Calculated properties

pristine C54 TiSi₂(001), surface Ti atom (bonded to 8 Si, and to Co of the adsorbate; level with the adsorbate-free surface's top heavy atom) beside reacted CoCp(CO)2 (split into C5H5Co (on Si and Ti), CO (on Ti) and CO (on Si and Ti)), coverage 0.64 × 10¹⁴ cm⁻² by r²SCAN+rVV10 (remark: the thin slab distorts; the surface is metastable, as it has a lower form; other products may be lower) → shortest Ti-Si bond distance 2.54 Å, d_max(Ti–Si) 2.86 Å, surface–adsorbate Ti–Co bond length 2.53 Å